Computed values

low-density amorphous InGaZnO₄ (5.53 g/cm³), O atom (of a hydroxyl; neighbours Zn at 1.96 Å (which has 5 O), In at 2.12 Å (4 O); H at 0.967 Å; 0.97 Å from the defect) at interstitial H (charge -1; as a hydroxyl; nearest metals Zn at 2.4 Å, Ga at 2.5 Å, In at 2.5 Å, In at 2.8 Å and Ga at 3.2 Å) / DFT (r2SCAN) (remark: such values missed their lab check; a learned potential made the glass; metals trap two of the electrons, and in HSE06 such forms are almost never as stable as charge +1; includes a lasting rearrangement of the glass) / ¹⁷O quadrupolar coupling constant C_Q -6.27 MHz / quadrupole asymmetry parameter η 0.71